First-principles data

Compound, Symmetry, Theory, Result
CsYGeBr6, P312, r²SCAN+rVV10, 5p-projected electron count per Cs site in the occupied bands 6.0; mean energy of the filled cesium 5p states measured from the valence band edge -7.12 eV; 4d-projected electron count per Y site in the occupied bands 1.7; 4s-projected electron count per Ge site in the occupied bands 2.0; mean energy of the filled germanium 4s states measured from the valence band edge -5.69 eV; 4p-projected electron count per Ge site in the occupied bands 1.6
PKU-5 (Al4B6O15), -, hybrid DFT (HSE06), calculated minimum vertical gap between the valence and conduction bands 7.95 eV; calculated fundamental gap including spin–orbit effects 7.76 eV
Cu₂PdAsSe₄, "I4̄, tetragonal", DFT (r2SCAN), "unscreened plasma frequency 2.93 eV; vF,rms 3.51 ×10⁵ m/s; figure of merit ρ0λ 22.2 ×10⁻¹⁶ Ω m²; lowest plasma frequency ωp 2.88 eV; plasma frequency along the direction where it is highest 3.03 eV; best-axis ρλ 21.3 ×10⁻¹⁶ Ω m²"
Zr2Fe2Ir2GaAl, P-4m2, DFT (r2SCAN), imaginary part of the interband dielectric function at 0.5 eV 46; imaginary part of the interband dielectric function at 0.75 eV 38; imaginary part of the interband dielectric function at 1 eV 30; imaginary part of the interband dielectric function at 1.25 eV 23; imaginary part of the interband dielectric function at 1.5 eV 20; imaginary part of the interband dielectric function at 2 eV 12